Calculated properties

KMnCrSe3 in P21/m by r²SCAN -> minimum Mn–Se interatomic distance 2.42 Å, minimum Cr–Se interatomic distance 2.51 Å, minimum K–Se interatomic distance 3.29 Å
SrNa2Cl4 in Cmcm by r2SCAN+rVV10 -> minimum Na–Cl interatomic distance 2.70 Å, minimum Sr–Cl interatomic distance 2.87 Å
SnNbTiHf in P4mm by r²SCAN -> minimum Ti–Nb interatomic distance 2.87 Å, minimum Hf–Nb interatomic distance 2.92 Å, minimum Ti–Sn interatomic distance 2.95 Å
Sc2FeSnC in P4/mmm by r²SCAN -> minimum Fe–C interatomic distance 1.95 Å, minimum Sc–C interatomic distance 2.30 Å, minimum Sc–Sn interatomic distance 3.02 Å
C12H12N6O4 in P-1 by r2SCAN+rVV10 -> minimum C–H interatomic distance 1.08 Å, shortest N–N distance 1.14 Å, minimum C–O interatomic distance 1.21 Å, shortest C–C distance 1.38 Å
SrCa3Zn2 in P4mm by r²SCAN -> minimum Ca–Zn interatomic distance 3.15 Å, minimum Sr–Zn interatomic distance 3.33 Å
Rh3Al5 in Cmmm by r²SCAN -> minimum Rh–Al interatomic distance 2.51 Å
Sn4CuRh in I41/amd by r²SCAN -> minimum Cu–Sn interatomic distance 2.75 Å, minimum Rh–Sn interatomic distance 2.76 Å
Rb2ZnPu3O12 in R-3m by r²SCAN -> minimum Pu–O interatomic distance 1.85 Å, minimum Zn–O interatomic distance 2.06 Å, minimum Rb–O interatomic distance 3.23 Å
RuFe4Zr5 in P4/mmm by r²SCAN -> minimum Zr–Fe interatomic distance 2.76 Å, minimum Zr–Ru interatomic distance 2.81 Å
C10H12Cl2CuO6 in C2/c by r2SCAN+rVV10 -> minimum H–O interatomic distance 0.97 Å, minimum H–C interatomic distance 1.09 Å, minimum C–O interatomic distance 1.26 Å, shortest C–C distance 1.39 Å, minimum C–Cl interatomic distance 1.72 Å, minimum Cu–O interatomic distance 1.96 Å
Pt2Rh3La8 in C2/m by r²SCAN -> minimum La–Rh interatomic distance 2.81 Å, minimum La–Pt interatomic distance 2.99 Å
FrK5I6 in C2/m by r2SCAN+rVV10 -> minimum K–I interatomic distance 3.40 Å, minimum Fr–I interatomic distance 3.77 Å
Ba6Pt3Sb in P21/m by r²SCAN -> minimum Ba–Pt interatomic distance 3.08 Å, minimum Ba–Sb interatomic distance 3.53 Å
AlV4C2As in P-6m2 by r²SCAN -> minimum V–C interatomic distance 2.02 Å, minimum V–As interatomic distance 2.50 Å, minimum V–Al interatomic distance 2.74 Å
Np3AgRb2O12 in R-3m by r²SCAN -> minimum Np–O interatomic distance 1.83 Å, minimum Ag–O interatomic distance 2.45 Å, minimum Rb–O interatomic distance 3.06 Å